Computed values

compound	symmetry	method	result
MgZnTh2N4	Pmma, orthorhombic	r2SCAN meta-GGA	mass density 9.02 g/cm3; atomisation energy per atom 5.51 eV atom⁻¹
Li18Cu5Cl15	Amm2	optB86b-vdW	atomic volume 16.1 Å³ per atom